Compound; Space group; System; Method; Result; measured
Ti5Ni8Ga3; Pm-3m; -; GGA-PBEsol; "density 7.58 g/cm³; energy above competing phases 57 meV/atom; states at Fermi level 0.81 per eV per atom"; -
KAlSiSe₄; I222; -; r2SCAN+rVV10; "density 3.41 g/cm³; energy above competing phases -37 meV/atom; cohesive energy 3.92 eV/atom"; -
Rb₃Cr₂Se₄; C2/c; -; r2SCAN+rVV10; "density 3.97 g/cm³; energy above competing phases 68 meV/atom; cohesive energy 3.35 eV/atom"; -
CuGa₂VN₄; P3̄m1; -; r²SCAN; "density 5.78 g/cm³; energy above competing phases 261 meV/atom; cohesive energy 4.58 eV/atom; states at Fermi level 0.34 per eV per atom"; -
SrBi2Se4; R-3m; no spin; r²SCAN; "density 6.38 g/cm³; cohesive energy 3.31 eV/atom"; -
Cu₂FeF₆; P1; -; r2SCAN+U; "density 4.72 g/cm³; energy above competing phases 50 meV/atom; states at Fermi level 0.32 per eV per atom"; -
Cu₂PtRuO₅; P2/m; -; r²SCAN; "density 8.26 g/cm³; cohesive energy 4.58 eV/atom; states at Fermi level 0.241 per eV per atom"; -
MgCr3Se4; Pm-3m; -; r²SCAN; "density 5.35 g/cm³; energy above competing phases 31 meV/atom; cohesive energy 3.66 eV/atom; states at Fermi level 0.30 per eV per atom"; -
TaRh₃Ge₃; Cmcm; -; r²SCAN; "density 11.17 g/cm³; energy above competing phases 214 meV/atom; cohesive energy 5.50 eV/atom; states at Fermi level 0.58 per eV per atom"; -
Ti3VN4; Cmmm; -; r²SCAN; "density 5.54 g/cm³; energy above competing phases 10 meV/atom; cohesive energy 6.52 eV/atom; states at Fermi level 0.32 per eV per atom"; -
La₂TiO₅; P2₁/c; -; r²SCAN; "density 6.49 g/cm³; cohesive energy 7.00 eV/atom"; La2TiO5 (Pnma): density 5500 kg/m³, or 5.5 g/cm³
La8Ti5ReO24; R-3; -; r2SCAN+U; "density 6.74 g/cm³; energy above competing phases 33 meV/atom"; -
NiPd3Si4; P21/m; -; r²SCAN; "density 7.22 g/cm³; energy above competing phases 37 meV/atom; cohesive energy 4.93 eV/atom; states at Fermi level 0.26 per eV per atom"; -
SrW₅Si₃; P4mm; -; r²SCAN; "density 11.51 g/cm³; energy above competing phases 175 meV/atom; cohesive energy 6.23 eV/atom; states at Fermi level 0.42 per eV per atom"; -
SrPdBi₂; P4/nmm; no spin; r²SCAN; "density 8.78 g/cm³; cohesive energy 3.25 eV/atom; states at Fermi level 0.546 per eV per atom"; -
Ca₂CuIn; I4/mcm; -; r²SCAN; "density 4.01 g/cm³; energy above competing phases 62 meV/atom; cohesive energy 2.93 eV/atom; states at Fermi level 0.62 per eV per atom"; -